First-principles data

We ran PBEsol on TiPdPb (space group Pnma, #62) and found that its formation energy is -0.30 eV per atom.
When HfNb2S9 (space group P21/m) (no spin) is calculated with vdW-DF-cx, the states at Fermi level is 0.217 per eV per atom.
We ran HSE06 on ZnGeF6 (space group R-3, #148) (remark: or more) and found that its least vertical distance from the electrons' band to the next, near its edge, in HSE06 is 3 eV and its least vertical distance from the electrons' band to the next, near its edge, in HSE06, up to 5 eV is 5.00 eV.
We ran r2SCAN on AgCu2TaSe4 (space group P-42m, #111) and found that its formation energy is -0.57 eV per atom.
When LaGdCuTiO6 (space group Pc, #7) is calculated with r²SCAN+U, the density is 6.92 g/cm³ and the energy above competing phases is 28 meV/atom.
When PbBiSe3 (space group Cm) (no spin) is calculated with r²SCAN+rVV10, the volume is 28.4 Å³ per atom.
When CsMg5ZnAl5Te14 (space group P1, #1) is calculated with HSE06, the theoretical band gap is 2.96 eV.
When RbSbS2 (space group Cc, #9) is calculated with r²SCAN+rVV10, the density is 3.48 g/cm³, the energy above competing phases is 45 meV/atom and the cohesive energy is 3.27 eV/atom.
When ZnBe7O8 (space group Cmc21, #36) is calculated with r2SCAN, the shear modulus is 136 GPa and the Young's modulus is 336 GPa.
We ran r²SCAN+rVV10 on CsLaIn4I8 (space group I-4) and found that its density is 5.16 g/cm³, its energy above competing phases is 47 meV/atom and its cohesive energy is 2.96 eV/atom.
We ran optB86b-vdW on RhP2 (space group Pa-3, #205) and found that its volume is 15.3 Å³ per atom.
We ran r²SCAN+rVV10 on InGe2As (space group Pmm2, #25) and found that its formation energy is -0.13 eV per atom.
When SrErS2 (space group R-3m, #166) is calculated with r2SCAN, the volume is 23.2 Å³ per atom.
We ran Boltzmann equation in PET-MAD, on a structure that the potential relaxed and DFT didn't on CaHf5TiTaCo7Sb8 (space group R3m) (temperature: 300) and found that its share of the lattice thermal conductivity that is tunnelling between modes at 300 K by the Boltzmann equation in a learned potential is 4.06 %, its share of the heat-carrying phonons' scattering that is by four-phonon collisions at 300 K by the Boltzmann equation in a learned potential is 2.9 %, its free path beyond which half of the heat is carried at 300 K by the Boltzmann equation in a learned potential is 42.7 nm, its lattice thermal conductivity along a at 300 K by the Boltzmann equation in a learned potential is 8.00 W/(m K), its lattice thermal conductivity along b at 300 K by the Boltzmann equation in a learned potential is 8.00 W/(m K) and its lattice thermal conductivity along c at 300 K by the Boltzmann equation in a learned potential is 2.55 W/(m K).
We ran HSE06 on BeS (space group P63mc, #186) (temperature: 300) and found that its lattice thermal conductivity along c at 300 K by the Boltzmann equation in HSE06 is 106.72 W/(m K).
We ran r2SCAN on Pt2GeO6 (space group Pnnm, #58) and found that its bulk modulus is 239 GPa.
We ran r²SCAN+rVV10 on W2MoS6 (space group P63/mcm, #193) and found that its theoretical band gap is 1.11 eV.
We ran r²SCAN+rVV10 on MgTiCl6 (space group P-31m, #162) and found that its bulk modulus is 15 GPa.
When Zr3Be2Ge2 (space group Immm) (elements: metals) is calculated with r2SCAN, the energy of the cheapest swap of two unlike atoms is 0.99 eV.
We ran r2SCAN on a (210) slab of GaAlSiO4 (space group Pna21, #33) and found that its ionization potential is 6.26 eV.
When Na6RhH8 (space group Fm-3m) is calculated with r2SCAN, the logarithmic mean energy of the phonons that couple in r2SCAN is 27.9 meV and the product of λ and the phonons' mean square energy in r2SCAN is 2280 meV².
When InGaSb2 (space group I-42d) is calculated with r²SCAN+rVV10, the volume is 31.4 Å³ per atom.
We ran r2SCAN on Mg3Zr9C2N10 (space group Cmmm, #65) and found that its density is 6.16 g/cm³, its energy above competing phases is 0 meV/atom, its cohesive energy is 6.64 eV/atom and its states at Fermi level is 0.14 per eV per atom.
When Ti2Rh6B (space group Fm-3m) is calculated with r2SCAN, the density is 10.00 g/cm³, the energy above competing phases is -62 meV/atom, the cohesive energy is 6.09 eV/atom and the states at Fermi level is 0.56 per eV per atom.